Computed values

Within r²SCAN, MoW<sub>3</sub>Ta<sub>4</sub> (Pmmm, no. 47) is found to have a field gradient Vzz (Mo) of 0.81 ×10²¹ V/m², a field gradient's asymmetry (Mo) of 0.05, a quadrupole coupling size (Mo) of 0.430 MHz and a highest NQR line (Mo) of 0.129 MHz.
In<sub>3</sub>B<sub>2</sub>F<sub>8</sub> (R-3m, no. 166) was studied in r²SCAN, where its field gradient Vzz (B) equals 0.00 ×10²¹ V/m².
Within r²SCAN, In6MoO12 (R-3) is found to have a field gradient Vzz (In) of -14.4 ×10²¹ V/m², a field gradient's asymmetry (In) of 0.62, a quadrupole coupling size (In) of 268 MHz, a highest NQR line (In) of 43.3 MHz, a field gradient Vzz (Mo) of 3.24 ×10²¹ V/m² and a field gradient's asymmetry (Mo) of 0.00.
Within r²SCAN, ZnCuLa (Pmma, no. 51) is found to have a field gradient Vzz (La) of 2.37 ×10²¹ V/m², a field gradient's asymmetry (La) of 0.51, a quadrupole coupling size (La) of 11.8 MHz, a highest NQR line (La) of 2.46 MHz, a field gradient Vzz (Cu) of 7.77 ×10²¹ V/m² and a field gradient's asymmetry (Cu) of 0.12.
AgSr (Cmcm, no. 63) was studied in r²SCAN, where its field gradient Vzz (Sr) equals 1.31 ×10²¹ V/m², its field gradient's asymmetry (Sr) equals 0.62, its quadrupole coupling size (Sr) equals 9.63 MHz, its highest NQR line (Sr) equals 1.55 MHz, its field gradient Vzz (Ag) equals 5.00 ×10²¹ V/m² and its field gradient's asymmetry (Ag) equals 0.77.
Within r²SCAN, HgPd<sub>6</sub>Ti (P4/mmm, no. 123) is found to have a field gradient Vzz (Ti) of -0.57 ×10²¹ V/m², a field gradient's asymmetry (Ti) of 0.00, a quadrupole coupling size (Ti) of 3.43 MHz and a highest NQR line (Ti) of 0.735 MHz.
Within r²SCAN, Zn<sub>2</sub>AgBa (Pmmn, no. 59) is found to have a field gradient Vzz (Ba) of 5.42 ×10²¹ V/m², a field gradient's asymmetry (Ba) of 0.98, a quadrupole coupling size (Ba) of 31.0 MHz, a highest NQR line (Ba) of 17.8 MHz, a field gradient Vzz (Ag) of 7.54 ×10²¹ V/m² and a field gradient's asymmetry (Ag) of 0.12.
Within r²SCAN, TaAgS<sub>3</sub> (Pnma, no. 62) is found to have a field gradient Vzz (Ag) of -8.19 ×10²¹ V/m², a field gradient's asymmetry (Ag) of 0.20, a field gradient Vzz (Ta) of -16.7 ×10²¹ V/m², a field gradient's asymmetry (Ta) of 0.36, a quadrupole coupling size (Ta) of 1283 MHz and a highest NQR line (Ta) of 271 MHz.
Within r²SCAN, AgRa<sub>2</sub>O<sub>3</sub> (Immm, no. 71) is found to have a field gradient Vzz (Ag) of 16.6 ×10²¹ V/m², a field gradient's asymmetry (Ag) of 0.42, a field gradient Vzz (Ra) of -6.10 ×10²¹ V/m² and a field gradient's asymmetry (Ra) of 0.02.
In<sub>6</sub>HfSc<sub>5</sub> (Immm, no. 71) was studied in r²SCAN, where its field gradient Vzz (Hf) equals 4.80 ×10²¹ V/m², its field gradient's asymmetry (Hf) equals 0.34, its quadrupole coupling size (Hf) equals 392 MHz and its highest NQR line (Hf) equals 82.9 MHz.
Ti<sub>2</sub>PaNa<sub>3</sub>Te<sub>6</sub> (C2/m, no. 12) was studied in r²SCAN+rVV10, where its field gradient Vzz (Ti) equals 3.53 ×10²¹ V/m², its field gradient's asymmetry (Ti) equals 0.07, its quadrupole coupling size (Ti) equals 21.1 MHz and its highest NQR line (Ti) equals 4.52 MHz.
Hf<sub>4</sub>PTe<sub>5</sub> (C2/m, no. 12) was studied in r²SCAN+rVV10, where its field gradient Vzz (P) equals -1.31 ×10²¹ V/m² and its field gradient's asymmetry (P) equals 0.07.
Within r²SCAN, Ga<sub>4</sub>CuPdMg<sub>2</sub> (Amm2, no. 38) is found to have a field gradient Vzz (Pd) of 2.61 ×10²¹ V/m², a field gradient's asymmetry (Pd) of 0.58, a quadrupole coupling size (Pd) of 41.6 MHz, a highest NQR line (Pd) of 11.8 MHz, a field gradient Vzz (Cu) of 1.28 ×10²¹ V/m² and a field gradient's asymmetry (Cu) of 0.97.
Tl<sub>2</sub>KBS<sub>3</sub> (P2<sub>1</sub>/m, no. 11) was studied in r²SCAN+rVV10, where its field gradient Vzz (B) equals 2.28 ×10²¹ V/m², its field gradient's asymmetry (B) equals 0.11, its quadrupole coupling size (B) equals 2.24 MHz and its highest NQR line (B) equals 1.12 MHz.
Within r²SCAN, HfZr (P-6m2) is found to have a field gradient Vzz (Hf) of 11.3 ×10²¹ V/m², a field gradient's asymmetry (Hf) of 0.00, a quadrupole coupling size (Hf) of 918 MHz, a highest NQR line (Hf) of 197 MHz, a field gradient Vzz (Zr) of 3.58 ×10²¹ V/m² and a field gradient's asymmetry (Zr) of 0.00.
Within r²SCAN+rVV10, Bi<sub>2</sub>GaLiCs<sub>2</sub> (Ibam, no. 72) is found to have a field gradient Vzz (Bi) of -49.1 ×10²¹ V/m², a field gradient's asymmetry (Bi) of 0.19, a quadrupole coupling size (Bi) of 501 MHz and a highest NQR line (Bi) of 83.2 MHz.
In<sub>3</sub>Ag<sub>8</sub>La (P3m1, no. 156) was studied in r²SCAN, where its field gradient Vzz (La) equals -2.43 ×10²¹ V/m², its field gradient's asymmetry (La) equals 0.00, its quadrupole coupling size (La) equals 12.1 MHz and its highest NQR line (La) equals 2.60 MHz.
CaYF5 (C2/c) was studied in r²SCAN, where its field gradient Vzz (Ca) equals 2.26 ×10²¹ V/m², its field gradient's asymmetry (Ca) equals 0.05, its quadrupole coupling size (Ca) equals 2.23 MHz, its highest NQR line (Ca) equals 0.478 MHz, its field gradient Vzz (Y) equals 6.21 ×10²¹ V/m² and its field gradient's asymmetry (Y) equals 0.19.
Within r²SCAN+rVV10, BiAu<sub>2</sub>Cs<sub>4</sub>As (Amm2, no. 38) is found to have a field gradient Vzz (Bi) of -39.4 ×10²¹ V/m², a field gradient's asymmetry (Bi) of 0.15, a quadrupole coupling size (Bi) of 402 MHz, a highest NQR line (Bi) of 66.9 MHz, a field gradient Vzz (As) of -10.6 ×10²¹ V/m² and a field gradient's asymmetry (As) of 0.27.
Nb<sub>8</sub>SrO<sub>14</sub> (Pbam, no. 55) was studied in r²SCAN, where its field gradient Vzz (Sr) equals -4.51 ×10²¹ V/m², its field gradient's asymmetry (Sr) equals 0.28, its quadrupole coupling size (Sr) equals 33.3 MHz and its highest NQR line (Sr) equals 5.51 MHz.
Within r²SCAN, Zn<sub>3</sub>Co<sub>4</sub>Ta (I4/mmm, no. 139) is found to have a field gradient Vzz (Ta) of 1.47 ×10²¹ V/m², a field gradient's asymmetry (Ta) of 0.67, a quadrupole coupling size (Ta) of 113 MHz, a highest NQR line (Ta) of 23.0 MHz, a field gradient Vzz (Co) of 0.79 ×10²¹ V/m² and a field gradient's asymmetry (Co) of 0.86.
Within r²SCAN, AlMgLa (Imma, no. 74) is found to have a field gradient Vzz (La) of 9.66 ×10²¹ V/m², a field gradient's asymmetry (La) of 0.84, a quadrupole coupling size (La) of 48.1 MHz, a highest NQR line (La) of 9.52 MHz, a field gradient Vzz (Mg) of 0.39 ×10²¹ V/m² and a field gradient's asymmetry (Mg) of 0.45.
Sr6N3H2Br (P-3m1) was studied in r²SCAN, where its field gradient Vzz (H) equals 0.02 ×10²¹ V/m², its field gradient's asymmetry (H) equals 0.00, its quadrupole coupling size (H) equals 0.0014 MHz, its highest NQR line (H) equals 0.001 MHz, its field gradient Vzz (Br) equals 8.50 ×10²¹ V/m² and its field gradient's asymmetry (Br) equals 0.00.
InMnYTe<sub>3</sub> (P2<sub>1</sub>/m, no. 11) was studied in r²SCAN+rVV10, where its field gradient Vzz (In) equals 1.63 ×10²¹ V/m², its field gradient's asymmetry (In) equals 0.23, its quadrupole coupling size (In) equals 30.4 MHz and its highest NQR line (In) equals 5.04 MHz.
Y3Ag3HfSe8 (R-3m) was studied in r²SCAN+rVV10, where its field gradient Vzz (Ag) equals -0.96 ×10²¹ V/m², its field gradient's asymmetry (Ag) equals 0.48, its field gradient Vzz (Y) equals 1.79 ×10²¹ V/m², its field gradient's asymmetry (Y) equals 0.23, its field gradient Vzz (Hf) equals 0.32 ×10²¹ V/m² and its field gradient's asymmetry (Hf) equals 0.00.
Within r²SCAN+rVV10, La2HBr3 (C2/m) is found to have a field gradient Vzz (H) of 0.097 ×10²¹ V/m², a field gradient's asymmetry (H) of 0.10, a quadrupole coupling size (H) of 0.0067 MHz and a highest NQR line (H) of 0.0052 MHz.
Within r²SCAN+rVV10, GeVTe6 (C2/m) is found to have a field gradient Vzz (Ge) of -11.1 ×10²¹ V/m², a field gradient's asymmetry (Ge) of 0.10, a quadrupole coupling size (Ge) of 52.6 MHz, a highest NQR line (Ge) of 8.76 MHz, a field gradient Vzz (V) of 2.46 ×10²¹ V/m² and a field gradient's asymmetry (V) of 0.40.
MgNaSb (P4/nmm, no. 129) was studied in r²SCAN+rVV10, where its field gradient Vzz (Na) equals -0.14 ×10²¹ V/m², its field gradient's asymmetry (Na) equals 0.00, its quadrupole coupling size (Na) equals 0.352 MHz, its highest NQR line (Na) equals 0.176 MHz, its field gradient Vzz (Mg) equals 0.082 ×10²¹ V/m² and its field gradient's asymmetry (Mg) equals 0.00.
Within r²SCAN+U, CeMo<sub>3</sub>B<sub>4</sub>O<sub>12</sub> (R32, no. 155) is found to have a field gradient Vzz (Mo) of -2.10 ×10²¹ V/m², a field gradient's asymmetry (Mo) of 0.26, a quadrupole coupling size (Mo) of 1.12 MHz and a highest NQR line (Mo) of 0.331 MHz.
Within r²SCAN, InTiSe2 (R3m) is found to have a field gradient Vzz (In) of 11.0 ×10²¹ V/m², a field gradient's asymmetry (In) of 0.00, a quadrupole coupling size (In) of 205 MHz, a highest NQR line (In) of 34.2 MHz, a field gradient Vzz (Ti) of -2.00 ×10²¹ V/m² and a field gradient's asymmetry (Ti) of 0.00.
Within r²SCAN, TaTi<sub>2</sub> (P6/mmm, no. 191) is found to have a field gradient Vzz (Ti) of 1.40 ×10²¹ V/m², a field gradient's asymmetry (Ti) of 0.00, a quadrupole coupling size (Ti) of 8.36 MHz, a highest NQR line (Ti) of 1.79 MHz, a field gradient Vzz (Ta) of -3.92 ×10²¹ V/m² and a field gradient's asymmetry (Ta) of 0.00.
Within r²SCAN, Mg3In2Bi (P4/mmm) is found to have a field gradient Vzz (In) of -5.20 ×10²¹ V/m², a field gradient's asymmetry (In) of 0.00, a quadrupole coupling size (In) of 97.1 MHz, a highest NQR line (In) of 16.2 MHz, a field gradient Vzz (Bi) of -32.4 ×10²¹ V/m² and a field gradient's asymmetry (Bi) of 0.00.